Calculated properties

We ran hybrid DFT (HSE06) on a (100)-oriented tetragonal disodium chromate surface (I-42m) (11.0 Å slab) and found that its theoretical electronic band gap is 4.37 eV.

We ran BEEF-vdW on the (110) surface of Zr3AlN (Cmcm) (9.6 Å film) and found that its theoretical electronic band gap is 0.00 eV.

When orthorhombic Bi2RuTiO8 (Amm2) is calculated with DFT (LDA), the theoretical electronic band gap is 0.00 eV.

We ran hybrid DFT (HSE06) on a (100)-oriented monoclinic Au3Pd4Ta2 surface (C2/m) (8.4 Å slab) and found that its theoretical electronic band gap is 0.00 eV.

We ran hybrid DFT (HSE06) on a (11-20)-oriented trigonal ScCsGeBr6 surface (P312) (3.5 Å slab) and found that its theoretical electronic band gap is 3.68 eV.

When tetragonal VMgGe (P4/nmm) is calculated with AM05, the theoretical electronic band gap is 0.00 eV.

When a (0001) thin film of ZnPt6La2 (thickness: approx. 12 Å, indexing: ordered cell) is calculated with hybrid DFT (HSE06), the theoretical electronic band gap is 0.00 eV.

When a (11-20)-oriented hexagonal CuNiLa2Ge2 surface (P-6m2) (8.3 Å slab) is calculated with MS1, the theoretical electronic band gap is 0.00 eV.

We ran hybrid DFT (HSE06) on BaZnGe (Cmcm) and found that its theoretical electronic band gap is 0.00 eV.

When bulk V3PN (filled Re3B type, Cmcm) is measured, the band gap is 0 eV (a metal, no gap). When the (110) surface of V3PN (Cmcm) (8.8 Å film) is calculated with HISS, the theoretical electronic band gap is 0.00 eV.

We ran hybrid DFT (HSE06) on a (100)-oriented orthorhombic Rh3MnSc2 surface (Cmmm) (8.7 Å slab) and found that its theoretical electronic band gap is 0.00 eV.

When a (110)-oriented cubic WLuBa2O6 surface (Fm-3m) (11.7 Å slab) is calculated with HISS, the theoretical electronic band gap is 0.00 eV.

When a (0001)-oriented rhombohedral GaRh2Sc4 surface (R-3m) (7.3 Å slab) is calculated with hybrid DFT (HSE06), the theoretical electronic band gap is 0.00 eV.

When monoclinic V5Ti (C2/m) is calculated with hybrid DFT (HSE06), the theoretical electronic band gap is 0.00 eV.

We ran hybrid DFT (HSE06) on a (11-20) film of K2CuCoH6 (about 11 Å thick (on the ordered crystal's own axes)) and found that its theoretical electronic band gap is 2.22 eV.

When monoclinic Ir2PtCoGe2Si6 (Pm) is calculated with hybrid DFT (HSE06), the theoretical electronic band gap is 0.00 eV.

We ran DFT (PBEsol) on monoclinic Zn2CaCs2SeS3 (Cm) and found that its theoretical electronic band gap is 2.40 eV.

When a (100)-oriented tetragonal Y4AsTe3 surface (I4/mmm) (6.0 Å slab) is calculated with DFT (r2SCAN), the theoretical electronic band gap is 0.00 eV.

When monoclinic CdZnBe2STe3 (C2) is calculated with PBE0, the theoretical electronic band gap is 2.80 eV.

When the (100) surface of Hf2TiCrN4 (I-4m2) (8.8 Å film) is calculated with hybrid DFT (HSE06), the theoretical electronic band gap is 0.00 eV.

We ran HISS on hexagonal Pb8Ru (P-62m) and found that its theoretical electronic band gap is 0.00 eV.

When hexagonal NiPd3 (P63/mmc) is calculated with PBEsol+SOC, the theoretical electronic band gap is 0.00 eV.

When orthorhombic Ru2Os3CrV6 (Immm) is calculated with DFT (LDA), the theoretical electronic band gap is 0.00 eV.

When SbGaO2Se (P4mm) is calculated with hybrid DFT (HSE06), the theoretical electronic band gap is 1.59 eV.